[DD-PBE0 on HSE06 geometries] zincblende GaAs, Se_As–Vac_Ga center, charge -1, spin 1/2, about Cs symmetry (remark: probably depends on the cell's size): net spin on all the As atoms = 0.83 electrons, net spin on all the Ga atoms = 0.16 electrons, net spin on all the Se atoms = 0.01 electrons